DFT results

Formula; System; Functional; Remark; Result
isolated neutral Co–Br diatomic system; lowest-energy state found, zero impact parameter, as a function of c.m. collision energy; scalar-relativistic LDA; not checked against measurements; "distance of closest approach (at 1 eV) 1.600 Å; distance of closest approach (at 3 eV) 1.541 Å; distance of closest approach (at 10 eV) 1.412 Å; distance of closest approach (at 30 eV) 1.230 Å; distance of closest approach (at 100 eV) 0.997 Å; distance of closest approach (at 300 eV) 0.791 Å"
gaseous SeOF2; name: difluorooxoselenium; ωB97M-V//ωB97X-D3(BJ); -; "Se 4p share of the extra electron's orbital in the relaxed anion 57 %; O 2p share of the extra electron's orbital in the relaxed anion 31 %; F 2p share of the extra electron's orbital in the relaxed anion 10 %; root-mean-square radius of the extra electron's orbital in the relaxed anion 1.5 Å"